{"formula": "hydroxylated m-HfO2(-111) (2.3 terminal OH/nm², 2.3 bridging OH/nm²)", "case": "reaction O-H* + MoO2Cl2 → O-MoO2Cl* + HCl at a full inhibitor layer of (dimethylamino)trimethylsilane (bound by SiMe3(NMe2) + H* → SiC3H9* + C2H7N; 3.1 per nm²), less one molecule per cell,, in-plane cell area 1.31 nm², pressure of the gas 10 Pa", "xc": "transition-state theory on rev-vdW-DF2//r2SCAN+rVV10", "remark": "not checked against measurements; a lower path may exist; from a constrained structure, not a true saddle; the reference layer relaxed to a lower form; the top may be a constrained point on the way into the layer; with estimated vibrations", "Ea(from adsorbed state, 400 °C) in the Arrhenius rate law [eV]": 1.53, "log10 of the forward rate constant from the adsorbed state (s⁻¹) at 400 °C": 1.3, "log10 of the reverse rate constant in s⁻¹ at 400 °C": 6.8, "lg of the reactive collision probability at the surface at 400 °C": -5.2}
{"formula": "NH-functionalized TiN(111) with all sites of the next N plane taken by NH", "case": "reaction N-H* + MoOCl4 → N-MoOCl3* + HCl, in-plane cell area 0.93 nm², pressure of the gas 10 Pa", "xc": "transition-state theory on optB88-vdW//r2SCAN+rVV10", "remark": "r2SCAN+rVV10 missed its lab check on sticking probabilities; crowded by its periodic images; its electronic state is in doubt; the adsorbed molecule is an ion; the path was followed in a higher electronic state; the saddle may be that of another motion", "Ea(from adsorbed state, 250 °C) in the Arrhenius rate law [eV]": 2.11, "log10 of the forward rate constant from the adsorbed state (s⁻¹) at 250 °C": -6.2}
{"formula": "alpha-cristobalite SiO2(101) with 4.9 surface hydroxyls per nm² present as single silanols", "case": "reaction O-H* + Ru(tmm)(CO)3 → O-Ru(CO)3(tmm·H)* (Ru(tmm)(CO)3 = tricarbonyl(trimethylenemethane)ruthenium), in-plane cell area 1.63 nm², pressure of the gas 10 Pa", "xc": "transition-state theory on rev-vdW-DF2//r2SCAN+rVV10", "remark": "this method missed its lab check on sticking probabilities; the saddle may be that of another motion", "Ea(from adsorbed state, 250 °C) in the Arrhenius rate law [eV]": 1.04, "log10 of the forward rate constant from the adsorbed state (s⁻¹) at 250 °C": 1.5, "log10 of the reverse rate constant in s⁻¹ at 250 °C": 2.6, "log10 of the gross forward rate per site in s⁻¹ at 250 °C, not corrected for the reverse reaction": -7.3}
{"formula": "bare copper(111)", "case": "reaction [C2H5O]* + Hf(NMe2)4 → NMe2* + [C2H5O]Hf(NMe2)3 (Hf(NMe2)4 = tetrakis(dimethylamido)hafnium) at a full inhibitor layer of ethanol (bound by EtOH → C2H5O* + ½ H2; 4.7 per nm²), in-plane cell area 1.48 nm², pressure of the gas 10 Pa", "xc": "transition-state theory on optB88-vdW//r2SCAN+rVV10", "remark": "not checked against measurements; from a constrained structure, not a true saddle; the top may be a constrained point on the way into the layer; with estimated vibrations", "Ea(from adsorbed state, 250 °C) in the Arrhenius rate law [eV]": 0.70, "log10 of the forward rate constant from the adsorbed state (s⁻¹) at 250 °C": 3.2, "lg of the reactive collision probability at the surface at 250 °C": -9.1}
{"formula": "bare ruthenium(0001)", "case": "reaction Cu(dmap)2 → C10H23CuN2O2* + H* (by C-H scission; Cu(dmap)2 = bis(1-dimethylamino-2-propoxo)copper), in-plane cell area 1.57 nm², pressure of the gas 10 Pa", "xc": "transition-state theory on r2SCAN+rVV10", "remark": "this method missed its lab check on sticking probabilities; other bonds change too; the adsorbed molecule has a nearly broken bond", "Ea(from adsorbed state, 250 °C) in the Arrhenius rate law [eV]": 0.56, "log10 of the forward prefactor in s⁻¹ at 250 °C, with the adsorbed state as the initial state": 12.5, "log10 of the forward rate constant from the adsorbed state (s⁻¹) at 250 °C": 7.1}
{"formula": "bare tungsten(110)", "case": "reaction MoOCl4 → MoOCl3* + Cl* at a full inhibitor layer of butanethiol (bound by BuSH → C4H9S* + ½ H2; 6.1 per nm²), less one molecule per cell,, in-plane cell area 1.48 nm², pressure of the gas 10 Pa", "xc": "transition-state theory on rev-vdW-DF2//r2SCAN+rVV10", "remark": "not checked against measurements; from a constrained structure, not a true saddle; other bonds change too; the inhibitors move aside, over an unknown barrier; the reference layer relaxed to a lower form; with estimated vibrations", "Ea(from adsorbed state, 400 °C) in the Arrhenius rate law [eV]": 0.14, "log10 of the forward rate constant from the adsorbed state (s⁻¹) at 400 °C": 12.2, "log10 of the reverse rate constant in s⁻¹ at 400 °C": 8.5, "log10 of the gross forward rate per site in s⁻¹ at 400 °C, not corrected for the reverse reaction": 4.1}